Simulation summary

Task: estimate the r2SCAN+rVV10 result for the (100) surface of Ga2TeSe4 (I4/m) (ending in 2 Se over Ga2Te, from the bulk band edges).
Answer: CBM depth below vacuum 4.41 eV

Task: estimate the hybrid DFT (HSE06) result for a (10-10)-oriented surface of MgZnCoF$_6$ (P-31c) (top layer ZnCoF$_4$, then Mg$_2$F$_4$, from the bulk band edges).
Answer: CBM depth below vacuum 1.68 eV

Task: estimate the DFT (r2SCAN) result for a (110)-oriented surface of CuBe$_2$GaS$_4$ (I-42m) (top layer CuGaS$_2$, then Be$_2$S$_2$, from the bulk band edges).
Answer: CBM depth below vacuum 3.06 eV

Q: What does hybrid DFT (HSE06) give for a (010)-oriented surface of Ag$_2$Cr$_2$GeS$_6$ (C2/m) (top layer GeS$_2$, then AgCr, from the bulk band edges)?
A: The CBM depth below vacuum is 4.94 eV.

Q: What does hybrid DFT (HSE06) give for a (01-1)-oriented surface of Co(C$_4$H$_6$N$_8$)(N$_3$)$_2$ (P-1) (top layer HN$_3$, then CHN$_3$, from the bulk band edges)?
A: The CBM depth below vacuum is 2.56 eV.

Task: estimate the hybrid DFT (HSE06) result for a (001)-oriented surface of In$_2$AlP$_3$ (I-4m2) (top layer a half layer of In, then P and Al, from the bulk band edges).
Answer: CBM depth below vacuum 3.05 eV

Task: estimate the hybrid DFT (HSE06) result for a (10-11)-oriented surface of MgIn$_2$N$_2$ (R-3m) (top layer In, then N, from the bulk band edges).
Answer: CBM depth below vacuum 3.41 eV

Q: What does hybrid DFT (HSE06) give for the (001) surface of Hf3Ni4Sb4 (I-42m) (ending in half a plane of Ni over Sb, from the bulk band edges)?
A: The CBM depth below vacuum is 3.43 eV.

Q: What does hybrid DFT (HSE06) give for the (001) surface of Ca2TiO4 (I4/mmm) (ending in O over Ca, from the bulk band edges)?
A: The CBM depth below vacuum is 1.77 eV.

Q: What does hybrid DFT (HSE06) give for a (101)-oriented surface of AgZn$_2$InTe$_4$ (I-42m) (top layer a half layer of Ag, then Te, from the bulk band edges)?
A: The CBM depth below vacuum is 3.94 eV.

Task: estimate the hybrid DFT (HSE06) result for a (011)-oriented surface of Ag$_2$ZnSiO$_4$ (Pc) (top layer a half layer of Ag, then ZnO, from the bulk band edges).
Answer: CBM depth below vacuum 4.96 eV

Task: estimate the hybrid DFT (HSE06) result for a (001)-oriented surface of BaV$_2$(P$_2$O$_7$)$_2$ (P-1) (top layer O, then PO, from the bulk band edges).
Answer: CBM depth below vacuum 5.65 eV